According to r2SCAN, C15 HfNi2 (Fd-3m, No. 227) has an imaginary part of the interband dielectric function at 0.5 eV of 61, an imaginary part of the interband dielectric function at 0.75 eV of 44, an imaginary part of the interband dielectric function at 1 eV of 47, an imaginary part of the interband dielectric function at 1.25 eV of 51, an imaginary part of the interband dielectric function at 1.5 eV of 62 and an imaginary part of the interband dielectric function at 2 eV of 28. According to r2SCAN, CaYMgGa (F-43m) has an imaginary part of the interband dielectric function at 0.5 eV of 24, an imaginary part of the interband dielectric function at 0.75 eV of 64, an imaginary part of the interband dielectric function at 1 eV of 29, an imaginary part of the interband dielectric function at 1.25 eV of 18, an imaginary part of the interband dielectric function at 1.5 eV of 21 and an imaginary part of the interband dielectric function at 2 eV of 24. At the r2SCAN level, YAg8Zn4 (I4/mmm, No. 139) shows an imaginary part of the interband dielectric function at 3 eV of 5.4 and an imaginary part of the interband dielectric function at 5 eV of 5.2. According to r2SCAN, Sr2Ca3Pd2 (C2/m, No. 12) has an imaginary part of the interband dielectric function at 3 eV of 4.5 and an imaginary part of the interband dielectric function at 5 eV of 2.7. At the r2SCAN level, LaPdGeP (P4/nmm, No. 129) shows an imaginary part of the interband dielectric function at 0.5 eV of 22, an imaginary part of the interband dielectric function at 0.75 eV of 10, an imaginary part of the interband dielectric function at 1 eV of 7.1, an imaginary part of the interband dielectric function at 1.25 eV of 6.8, an imaginary part of the interband dielectric function at 1.5 eV of 5.8 and an imaginary part of the interband dielectric function at 2 eV of 7.9. At the r2SCAN level, Ti3Ga2Al (C2/c, No. 15) shows an imaginary part of the interband dielectric function at 0.5 eV of 53, an imaginary part of the interband dielectric function at 0.75 eV of 38, an imaginary part of the interband dielectric function at 1 eV of 32, an imaginary part of the interband dielectric function at 1.25 eV of 31, an imaginary part of the interband dielectric function at 1.5 eV of 29 and an imaginary part of the interband dielectric function at 2 eV of 23. According to r2SCAN, La2AuGa7 (P-4m2, No. 115) has an imaginary part of the interband dielectric function at 3 eV of 18 and an imaginary part of the interband dielectric function at 5 eV of 7.2. At the r2SCAN level, Ac4Rh3 (C2/m, No. 12) shows an imaginary part of the interband dielectric function at 3 eV of 16 and an imaginary part of the interband dielectric function at 5 eV of 4.5. According to r2SCAN, ScRh6Ir (P4/mmm) has an imaginary part of the interband dielectric function at 0.5 eV of 155, an imaginary part of the interband dielectric function at 0.75 eV of 102, an imaginary part of the interband dielectric function at 1 eV of 73, an imaginary part of the interband dielectric function at 1.25 eV of 56, an imaginary part of the interband dielectric function at 1.5 eV of 49 and an imaginary part of the interband dielectric function at 2 eV of 35. According to r2SCAN, Nb5Rh6Cu (Immm, No. 71) has an imaginary part of the interband dielectric function at 3 eV of 26 and an imaginary part of the interband dielectric function at 5 eV of 11. According to r2SCAN, Ba2RhPt3Sn4 (P-4m2, No. 115) has an imaginary part of the interband dielectric function at 0.5 eV of 49, an imaginary part of the interband dielectric function at 0.75 eV of 49, an imaginary part of the interband dielectric function at 1 eV of 42, an imaginary part of the interband dielectric function at 1.25 eV of 24, an imaginary part of the interband dielectric function at 1.5 eV of 22 and an imaginary part of the interband dielectric function at 2 eV of 13. According to r2SCAN, Ca3Pt7Zn2 (R-3m, No. 166) has an imaginary part of the interband dielectric function at 3 eV of 11 and an imaginary part of the interband dielectric function at 5 eV of 4.9.